Simulation summary

r2SCAN+rVV10//rev-vdW-DF2 predicts that the reaction COH* → OH* + C* on Ru(0001) precovered with 9.8 O per nm² (1.02 nm² cell) (remark: not checked against measurements) has a reaction energy with each species adsorbed separately of 0.94 eV.

r2SCAN+rVV10 predicts that the reaction Al (second layer) + Si (top layer) → Al (top layer) + Si (second layer) (direct exchange between the top two layers; the two bonded atoms swap places directly, with no adatom or vacancy to help) on adsorbate-free Si(001)-(2×1) strained biaxially by +1.5% in the surface plane (2.44 nm² cell) (remark: not checked against measurements; a bare dimer is flat rather than buckled in some state; on this stretched face a flat dimer may be lower) has a reaction energy of -0.41 eV and a reaction energy to the product at the most stable site found of -0.59 eV.

rev-vdW-DF2//r2SCAN+rVV10 predicts that the reaction MoCp2H2 → C10H11Mo* + H* (by C-H scission; MoCp2H2 = bis(cyclopentadienyl)dihydridomolybdenum) on clean Pt(111) (1.07 nm² cell) (remark: not checked against measurements; its electronic state is in doubt) has an energy of the adsorbed products relative to the separated reactants of -3.08 eV.

optB88-vdW//r2SCAN+rVV10 gives the reaction WF6 → WF6* (between the inhibitors) at a full inhibitor layer of aniline (bound by aniline → C6H6N* + ½ H2; 4.5 per nm²), less one molecule per cell, on TiN(100) (clean surface) (1.78 nm² cell) (remark: not checked against measurements) an energy of the adsorbed products relative to the separated reactants of -2.28 eV.

r2SCAN+rVV10//rev-vdW-DF2 predicts that Me-amd* + BH2* formation from BH2N(C(CH3)(NCH3))(CH3)* on a (111)-oriented Ni surface (Me-amd: N,N'-dimethylacetamidinate) (remark: not checked against measurements) has a reaction energy with each species adsorbed separately of 0.62 eV.

optB88-vdW//r2SCAN+rVV10 gives the reaction Hf(NMe2)4 → C8H23HfN4* + H* (by C-H scission; Hf(NMe2)4 = tetrakis(dimethylamido)hafnium) at a full inhibitor layer of pyridine (bound by pyridine → C5H4N* + ½ H2; 4.6 per nm²) on clean Mo(110) (1.54 nm² cell) (remark: not checked against measurements; a product has no bond to the surface, and might desorb) an energy of the adsorbed products relative to the separated reactants of 0.15 eV.

RPBE//r2SCAN+rVV10 gives the etch step F2(g) → 2 F (each on 1 Ni) (F2 breaking its F-F bond) on clean NiO(100) slab (1.38 nm² cell) (remark: not checked against measurements; no Hubbard U) an energy of reaction, separated reactants to product of -4.13 eV.

r2SCAN+rVV10 gives the reaction MoCl5 → MoCl4* + Cl* at a full inhibitor layer of 1-hexene (bound by BuCHCH2 → C6H11* + ½ H2; 3.4 per nm²), less one molecule per cell, on clean W(110) (1.48 nm² cell) (remark: not checked against measurements; the inhibitors move aside, over an unknown barrier) an energy of the adsorbed products relative to the separated reactants of -2.76 eV.

rev-vdW-DF2 predicts that the ALD surface step Sc(CH3C(O)CHC(CH2)O)* → Sc* + CH3C(O)CHC(CH2)O* on the Al/Sc-terminated Al3Sc(111) slab (remark: this method puts whole depositions too far uphill) has a reaction energy with each species adsorbed separately of 1.31 eV.

r2SCAN+rVV10//rev-vdW-DF2 gives *SiBrCH3 → *CH3 + *SiBr on the Si-terminated (110) facet of Mo3Si (remark: not checked against measurements) a reaction energy with each species adsorbed separately of 0.29 eV.

rev-vdW-DF2 predicts that the reaction TiCl4* + AlH3* → AlH3Cl* + TiCl3* on Al-terminated Al3Ti(110) (remark: this method puts whole depositions too far uphill) has a reaction energy with each species adsorbed separately of 0.26 eV.

RPBE//rev-vdW-DF2 predicts that the elementary step CHC* → CH* + C* on the silicon-terminated (011) surface of PtSi (indexed with b < a < c) (remark: not checked against measurements; the surface itself rearranges) has a reaction energy with each species adsorbed separately of 2.15 eV.

optB88-vdW//rev-vdW-DF2 gives the dissociation step *AlH(CH3) → *AlH + *CH3 on the (110) facet of CoAl terminated by both Al and Co (remark: this method puts whole depositions too far uphill) a reaction energy with each species adsorbed separately of 0.70 eV.

rev-vdW-DF2//r2SCAN+rVV10 predicts that the etch step *NbF2 + *F → NbF3(g) (the Nb is an adatom, and takes F from the terrace) on Nb(110) with a terrace F coverage of 0.8 nm⁻² (1.23 nm² cell) (remark: not checked against measurements; the open-shell product is less sure) has an energy of reaction with the products at infinite separation of 4.22 eV and an energy to desorb the gaseous product of 3.70 eV.

ωB97M-V//r2SCAN+rVV10 gives the reaction O-[C4H12NSi]* + Hf(NEtMe)4 → O-Hf(NEtMe)3* + [C4H12NSi]NEtMe (Hf(NEtMe)4 = tetrakis(ethylmethylamido)hafnium) at a full inhibitor layer of bis(dimethylamino)dimethylsilane (bound by SiMe2(NMe2)2 + H* → SiC4H12N* + C2H7N; 2.1 per nm²) on amorphous SiO2 with 4.1 OH/nm² (1.45 nm² cell) (remark: not checked against measurements; one patch of a glass that a learned potential made; the separated products may be too high; the slab has a lower form) an overall energy change of reaction from isolated reactants to isolated products of -0.27 eV.

RPBE//rev-vdW-DF2 gives cyclo[C(CH2CH3)(SiI)CHCHCHCH]* -> cyclo[C(CH2CH3)(Si)CHCHCHCH]* + I* on Si-terminated NiSi2(111) (remark: not checked against measurements) a reaction energy with each species adsorbed separately of -0.08 eV.